[r²SCAN] Hg4Te3Se (space group I-42m), (001) surface: r2SCAN energy change on adsorption of CH₄ without dissociation = -0.07 eV
[r²SCAN] HfZr4N5 (space group R-3m), (01-12) surface: r2SCAN energy change on adsorption of CH₄ without dissociation = -0.19 eV
[r²SCAN] Sc₂RuAl₃(10-10) surface (space group P6₃/mmc): r2SCAN energy change on adsorption of CH₄ without dissociation = -0.20 eV
[r²SCAN] In₂SeS(11-20) surface (space group P3m1): r2SCAN energy change on adsorption of CH₄ without dissociation = -0.09 eV
[r²SCAN] Nb4O5 (space group P42/nmc), (201) surface: r2SCAN energy change on adsorption of CH₄ without dissociation = -0.14 eV
[r²SCAN] Y₃Cu₁₁(011) surface (space group Immm): r2SCAN energy change on adsorption of CH₄ without dissociation = -0.17 eV
[r²SCAN] TaSn2 (space group Fddd), (011) surface: r2SCAN energy change on adsorption of CH₄ without dissociation = -0.14 eV
[r²SCAN] Zr2Zn3Ga (space group Fmmm), (111) surface: r2SCAN energy change on adsorption of CH₄ without dissociation = -0.23 eV